Rb2HfClBr5 [I4mm], S_Br defect (5-fold site), 1 of 20 replaced / r2SCAN+rVV10 / total magnetic moment per cell: 1 Bohr magnetons / largest local magnetic moment (spin contribution): 0.587 Bohr magnetons
Y2VPO8 [I-4m2], F_O defect (next to 1 P), 1 of 24 replaced / GGA-PBEsol / total magnetic moment per cell: 1 Bohr magnetons / largest local magnetic moment (spin contribution): 0.333 Bohr magnetons
Na2LiRhH6 [Fm-3m], Mg_Li defect, 1 of 4 replaced / HSE (remark: doubtful) / total magnetic moment per cell: 0.000 Bohr magnetons / largest local magnetic moment (spin contribution): 0.000 Bohr magnetons
Tl6SI4 [P4/mnc], Cd_Tl defect (site 1 of 2), 1 of 24 replaced / SOGGA / total magnetic moment per cell: 0.999 Bohr magnetons / largest local magnetic moment (spin contribution): 0.234 Bohr magnetons
In3Ga5Se4S4 [P3m1], Br_Se defect (site 2 of 4), 1 of 12 replaced / r2SCAN+D3(BJ) / total magnetic moment per cell: 1 Bohr magnetons / largest local magnetic moment (spin contribution): 0.153 Bohr magnetons
Ca4IrO6 [R-3c], Cd substituting for Ir, 1 in 4 / optB86b-vdW+U / total magnetic moment per cell: 5.001 Bohr magnetons / largest local magnetic moment (spin contribution): 0.963 Bohr magnetons
SrMg5P4 [P-3m1], neutral V_P defect (7-fold site), 40-atom supercell / GGA-PBEsol (remark: doubtful: the k-mesh, or the interpolation on it, may be too coarse) / total magnetic moment per cell: 0.919 Bohr magnetons / largest local magnetic moment (spin contribution): 0.047 Bohr magnetons
BaInVF6 [P3m1], neutral Vac_F defect (site 1 of 2), 27-atom supercell / r2SCAN+D3(BJ) / total magnetic moment per cell: 7 Bohr magnetons / largest local magnetic moment (spin contribution): 2.107 Bohr magnetons
Ruddlesden–Popper Sr3Ti2O7 [I4/mmm], Hf substituting for Sr (9-fold site), 8.33% Hf / r²SCAN (remark: doubtful: the moment doesn't fit the electron count, so bands are partly filled on this k-mesh) / total magnetic moment per cell: 1.556 Bohr magnetons / largest local magnetic moment (spin contribution): 0.207 Bohr magnetons
NaMoTl2F6 [Fm-3m], In substituting for Tl, 1 in 6 / GGA-PBEsol / total magnetic moment per cell: 9 Bohr magnetons / largest local magnetic moment (spin contribution): 1.880 Bohr magnetons
ZnTiNb2O8 [P2], neutral Ti_i defect, 24-atom supercell / r²SCAN / total magnetic moment per cell: 2.035 Bohr magnetons / largest local magnetic moment (spin contribution): 0.689 Bohr magnetons
Na3InCl6 [R3], Hg_Na defect (site 3 of 3), 1 of 9 replaced / GGA-PBEsol (remark: doubtful: the moment doesn't fit the electron count, so bands are partly filled on this k-mesh) / total magnetic moment per cell: 0.777 Bohr magnetons / largest local magnetic moment (spin contribution): 0.309 Bohr magnetons
In3GaTeSe3 [Pmn21], neutral Ga-on-Se antisite (site 3 of 3), 32-atom cell / r2SCAN+D3(BJ) (remark: doubtful: the moment doesn't fit the electron count, so bands are partly filled on this k-mesh) / total magnetic moment per cell: 0.778 Bohr magnetons / largest local magnetic moment (spin contribution): 0.159 Bohr magnetons
CsAuC2 [P4/mmm], B_C defect, 1 of 32 replaced / DD-RSH-CAM / total magnetic moment per cell: 1 Bohr magnetons / largest local magnetic moment (spin contribution): 0.281 Bohr magnetons
chalcopyrite AgInSe2 [I-42d], Ta_Ag defect, 1 of 8 replaced / r²SCAN (remark: doubtful: the moment doesn't fit the electron count, so bands are partly filled on this k-mesh) / total magnetic moment per cell: 0.815 Bohr magnetons / largest local magnetic moment (spin contribution): 0.639 Bohr magnetons
CuI, neutral I_Cu defect in a sheet, 36-atom supercell / GGA-PBEsol (remark: doubtful: the moment doesn't fit the electron count, so bands are partly filled on this k-mesh) / total magnetic moment per cell: 0.718 Bohr magnetons / largest local magnetic moment (spin contribution): 0.275 Bohr magnetons
Na2AgSbBr6 [R3], neutral Br vacancy (site 2 of 2), 30-atom cell / AM05 / total magnetic moment per cell: 1 Bohr magnetons / largest local magnetic moment (spin contribution): 0.684 Bohr magnetons
ilmenite-type ZnSiO3 [R-3], Co_Si defect, 1 of 14 replaced / GGA-PBEsol / total magnetic moment per cell: 1 Bohr magnetons / largest local magnetic moment (spin contribution): 0.685 Bohr magnetons
α-cristobalite BeF2 [P41212], neutral F interstitial, 48-atom cell / r2SCAN+D3(BJ) / total magnetic moment per cell: 1 Bohr magnetons / largest local magnetic moment (spin contribution): 0.370 Bohr magnetons
Hf3ZrS6Se2 [Pm], neutral Se vacancy (next to 1 Hf and 2 Zr), 24-atom cell / MGGAC (remark: doubtful: the moment doesn't fit the electron count, so bands are partly filled on this k-mesh) / total magnetic moment per cell: 1.763 Bohr magnetons / largest local magnetic moment (spin contribution): 0.315 Bohr magnetons
BaZrN2 [I-42d], C_N defect, 6.25% C doping / mBEEF / total magnetic moment per cell: 0.998 Bohr magnetons / largest local magnetic moment (spin contribution): 0.298 Bohr magnetons
ZrTiSnS6 [P3m1], Ga substituting for Ti, 1 in 4 / rVV10 (remark: doubtful: the moment doesn't fit the electron count, so bands are partly filled on this k-mesh) / total magnetic moment per cell: 0.539 Bohr magnetons / largest local magnetic moment (spin contribution): 0.058 Bohr magnetons
AgAlO2 [P6_3/mmc], vanadium at the aluminum position, 1 of 8 replaced / GGA-PBEsol / total magnetic moment per cell: 1.938 Bohr magnetons / largest local magnetic moment (spin contribution): 1.420 Bohr magnetons
hexagonal ZnTiO3, Co_Zn defect, 1 of 8 replaced / OFR2 / total magnetic moment per cell: 3 Bohr magnetons / largest local magnetic moment (spin contribution): 2.572 Bohr magnetons